Simulation summary

According to MS0, the neutral selenium vacancy (next to 2 Ga) in LaGaSe2 (No. 6) (24-atom supercell) has a computed largest gap near E_F of 0.494 eV and a computed E_LUMO − E_HOMO of 0.494 eV.
At the rVV10 level, AuCoF6 (No. 2) shows a lowest zone-center optical phonon frequency (negative if imaginary) of 93.13 cm⁻¹.
According to MACE-MPA-0 (machine-learned potential), SrPdP (No. 38) has a compression modulus of 76 GPa.
According to TPSS, the neutral tellurium vacancy (next to 2 Cd and 2 Zn) in ordered Cd0.25Zn0.75Te (No. 25) (32-atom supercell) has a computed largest gap near E_F of 1.643 eV and a computed E_LUMO − E_HOMO of 1.643 eV.